DFT results

r2SCAN+rVV10 shifted to the HSE06 gap gives AsGeSe (C2/m) a long-wavelength index of refraction of 3.21, an optical permittivity ε_opt of 10.3, an index of refraction at 589 nm of 3.46, a long-wavelength Δn of 0.330, a birefringence at a wavelength of 589 nm of 0.619 and a direct absorption onset at α = 1 μm⁻¹ of 1.22 eV.